- BiSbTe<sub>3</sub> [P2/m]: r2SCAN+rVV10 and r2SCAN electron Fröhlich coupling constant 0.258, E<sub>b</sub> (electron polaron) 3.8 meV, m*<sub>pol</sub> (electron) 0.13 m₀, α<sub>h</sub> 0.264, hole polaron stabilization energy 3.9 meV, polaron mass for holes 0.14 m₀
- PdSb<sub>2</sub> [Pa-3]: DFT-r2SCAN ħω_ph at 50% of cumulative ρ(77 K) 11 meV